DFT results

crystal; space group; theory; bulk modulus [GPa]
Li3GaI4; I4/mmm; PBEsol; 21
CsIn2; Imma; HSE06; 16
Ba2In2O5; P4/mmm; LDA; 115
LaTaSi3; P6_3/mmc; PET-OMAD-S (machine-learned potential); 124
Nb3AlC; Pm-3m; PBEsol; 201
PdNiIn3; P3m1; PBEsol; 110
HgGaF4; P-1; rVV10; 42
Na2Li2SrP2; R-3m; PET-OMAD-S (machine-learned potential); 35
Ir6SiGe; I-42m; HSE06; 333
Mo2Co3Cu; P-6m2; EAM (force field); 132
MoZnAl2; I-4m2; PBEsol; 150
Hg4ZnSTe4; Cm; MACE-MPA-0 (machine-learned potential); 36
CuAg; Pmmn; PET-OMAD-S (machine-learned potential); 132
W3S8O; Cmmm; HSE06; 88
RuPdNi2Si8; P4/mmm; PET-OMat-S (machine-learned potential); 147
RuAl7; Cmmm; PBEsol; 116
LaSc2S3; P-3m1; PET-OMat-S (machine-learned potential); 89
NbSb4; C2/c; r2SCAN; 67
LaCuSb; P63/mmc; MACE-MPA-0 (machine-learned potential); 69
Hf2Zr3VN6; P-62m; PBEsol; 266
ZrVSb; I4/mmm; PET-OMat-S (machine-learned potential); 123
Zr2TiAg; P42/mmc; PET-MAD-S 1.6 (machine-learned potential); 102
MoVS3Te; P3m1; r2SCAN+D3(BJ); 52
K6H4IBr; C2/m; PBEsol; 13
MgSeO4; Pmn2_1; PET-OMAD-S (machine-learned potential); 70
Cs2TlInBr4; P2/m; MACE-MPA-0 (machine-learned potential); 13
Zn4Sn3GeN8; P1; PET-MAD-S 1.6 (machine-learned potential); 154
V3Zn; Pm-3n; vdW-DF3-opt2; 177
Cu3InGa2Te6; Cm; r2SCAN; 50
Zr4TiV3As4; C2/m; PBEsol; 164
MgScTiCSn; Pmmm; PBEsol; 112
AgInGa4TeS3Se4; Cm; SevenNet-0 (machine-learned potential); 31